DFT results

Ga9Pt2Y3 in Immm; DFT-r2SCAN; compression modulus: 99 GPa
perovskite CrO3Tl; DFT-r2SCAN; compression modulus: 198 GPa
BaCuS3Y in Cmcm; DFT-r2SCAN; compression modulus: 58 GPa
Ba2MnS3 in Pnma; DFT-r2SCAN; compression modulus: 45 GPa
Ba2O7Sb2 in Imma; r2SCAN+rVV10; compression modulus: 144 GPa
Bi2GeO5 in Cmc2_1; r2SCAN+rVV10; compression modulus: 80 GPa
Na2Li in P4/nmm; DFT-r2SCAN; compression modulus: 9 GPa
FeNdRu in Imma; DFT-r2SCAN; compression modulus: 121 GPa